First-principles data

WC gives hexagonal ReMoTe4 in P-6m2 a magnetic moment per atom of 0.08 μB/atom. PBE+U gives Ag5BiMnO6 in P-31c a cell volume per atom of 14.5 Å³/atom. DFT (PBE) gives orthorhombic Hf3CaBa2O9 in Amm2 (+2.4% uniaxial deformation along [100], cell otherwise fixed) a stress along the uniaxial loading direction (positive for tension) of 6.632 GPa. SevenNet-l3i5 (machine-learned potential) gives B2 CoAl in Pm-3m a Hill shear modulus of 86.69 GPa, a Young's modulus E in the Hill approximation of 224.6 GPa, a stiffness matrix element C11 of 257.8 GPa, a stiffness matrix element C12 of 145.3 GPa and a stiffness matrix element C44 of 115.9 GPa. Experimentally, CoAl (Pm-3m) has a Young's modulus of 294 GPa (B2). DFT (r2SCAN) gives monoclinic Hf6CN3 in Pm (-1.5% biaxial strain parallel to (100)) (remark: doubtful) a ΔE vs. the undeformed cell of 10.72 meV/atom. TPSS predicts that an atomically thin sheet of BiSb3Se2Te4 (uniaxially strained by +1% along a shortest lattice vector) has a conduction band minimum below the vacuum level of 4.41 eV. DFT (PBE) gives tetragonal Ge2STe in P4/mmm a density of 5.316 g/cc, an average nearest-neighbor distance of 2.876 Å, a cell length a of 4.068 Å, a length of lattice vector c of 5.756 Å and an average distance from the Ge site to its 6 nearest neighbors of 2.877 Å. revPBE predicts that Ga5AlAs3Sb3 in R3 has a DOS near EF (about ±0.4 eV) of 0.038 states/eV per atom. DFT (PBE) predicts that tetragonal BeLiAs in P4/nmm has a directional harmonic mean hole mass ⟨1/mh*⟩⁻¹ of 0.286 m_e. PBE+D3(BJ) gives monoclinic PtHfS4 in P2/m a cell volume per atom of 19.8 Å³/atom. DFT (PBE) gives an atomically thin sheet of CuI (+3% in-plane uniaxial strain perpendicular to the shortest lattice vector, other dimensions fixed) a ΔE vs. the undeformed cell of 2.817 meV/atom and a 2D uniaxial stress σ (positive in tension) of 0.796 N/m. DFT (PBEsol) predicts that tetragonal TiZnCu2Se4 in I-42m (external pressure of 4 GPa) has a directional harmonic mean hole mass ⟨1/mh*⟩⁻¹ of 2.866 m_e.